Simulation summary

Within r²SCAN + spin-orbit coupling, tetragonal Sn₂Ni₉Cr (space group P4/mmm) is found to have a MAE density of -0.057 MJ/m³ and an E_MCA of -0.052 meV per magnetic atom.
A C substitutional on O in triclinic Al₁₇O₂₁N₃ (space group P1) (Wyckoff site 1a, x = 0.15, y = 0.9, z = 0.17) was studied in r²SCAN with HSE06 band edges (remark: further charges may be stable), where its (-1/-2) defect level above the top of the valence band equals 3.65 eV and its (-1/-2) defect level below the bottom of the conduction band equals 2.22 eV.
Within HSE06 + spin-orbit coupling, holes in Ba4SrTe5 (space group R-3m) is found to have a maximum PF/τ at 600 K with a Seebeck coefficient of at least 100 μV/K in magnitude of 13 ×10¹⁰ W/(m K² s).
The 197Au Mössbauer spectrum of MgAu2F8 (space group C2/m) was studied in r²SCAN+rVV10, where its gold quadrupole splitting Δ equals -3.22 mm/s, its principal EFG component V_zz at the Au site equals -30.3 ×10²¹ V/m² and its (V_xx − V_yy)/V_zz at the Au site equals 0.09.
Within DFT-r2SCAN, GdNb2O6 (space group P-1) is found to have an effective mass of holes at 4° to the c-axis of 0.94 m_e, an effective hole mass along a direction 27° from the a axis of 5.2 m_e and a hole mass 13° off the (010) normal of 14 m_e.
tetragonal CdCu₂O₄ (space group I4₁/a) was studied in GW (G₀W₀@r²SCAN), where its calculated electronic band gap equals 1.19 eV.
Within DFT-r2SCAN, trigonal RuVGe (space group P3̄m1) is found to have a spin-wave exchange stiffness D of 2700 meV Å² and an A_exch of 14 pJ/m.
Within DFT-r2SCAN, rhombohedral GaBa₆N (space group R3̄) is found to have a ρλ figure of merit along the worst transport axis of 311 ×10⁻¹⁶ Ω m².
monoclinic Y₃La₂N₄ (space group C2/m) was studied in DFT-r2SCAN, where its V/N equals 17.9 A^3/atom.
Within DFT-r2SCAN, tetragonal Pt₆ThY (space group P4/mmm) is found to have a principal EFG component V_zz at the Th site of 0.47 ×10²¹ V/m², a Th quadrupolar coupling magnitude of 35.4 MHz and a highest NQR transition frequency for Th of 10.6 MHz.
The 193Ir Mössbauer resonance in orthorhombic IrRh₂W (space group Cmcm) was studied in DFT-r2SCAN, where its iridium quadrupole splitting Δ equals -0.90 mm/s, its principal EFG component V_zz at the Ir site equals -5.75 ×10²¹ V/m² and its (V_xx − V_yy)/V_zz at the Ir site equals 0.33.
Within DFT-r2SCAN, RbZn2(BO3)Br2 (space group R32) (at 300 K) is found to have a 100 × τ_4ph⁻¹/τ_total⁻¹ for heat-carrying modes of 16 and a 100 × κ_C/(κ_P + κ_C) of 14.
Within r²SCAN+rVV10, LaBiS (space group I4/mmm) is found to have a luminous transmittance of a 10 nm thick film of 46 %.
monoclinic Ba₈As₅ (space group C2/m) was studied in r²SCAN+rVV10, where its net magnetic moment μ equals 0.00 μB/atom.
A Pr substitutional on Ba in orthorhombic GaBaF₅ (space group P2₁2₁2₁) was studied in r²SCAN with HSE06 band edges (remark: 4f levels left out), where its (+1/-1) defect level above the top of the valence band equals 7.23 eV and its (+1/-1) defect level below the bottom of the conduction band equals 1.31 eV.
Within r²SCAN + spin-orbit coupling, Cr3Te2S2 (space group C2/m) is found to have a MAE density of 0.14 MJ/m³, an E_MCA of 0.044 meV per magnetic atom and an anisotropy field of 0.45 T.